Calculated properties

Crystal & Case & Theory & Remark & Result \\
\hline
α-Al2O3 & Zr–Y complex (Zr_Al–Y_Al), charge +1, atom: Y with 9 O at 2.05 to 2.99 Å, part of the defect & DFT (r2SCAN) & - & QTAIM atomic charge of Y in the ground state 2.17 e \\
an extra Y atom in amorphous TiB2 & relaxed from the largest voids, mean over sites & DFT (r2SCAN) & a learned potential made the glass & Bader partial charge of yttrium at the transition state of the lowest-activation-energy hop 1.56 e; Bader atomic volume of Y at the saddle point of the lowest-barrier jump 14.0 Å^3; μ(Y) at the saddle point, lowest-barrier hop 0 μ_B; d_min(Y–X), X = any atom, at the lowest-energy-barrier saddle point 2.43 Å \\